crystal; system; method; remark; d_min(B–host) [Å]; number of nearest neighbors of B
excess boron atom in a-Ti42Si8N50; cell average, transition state limiting the easiest long-range path; r²SCAN; a learned potential made the glass; 1.46; 6.3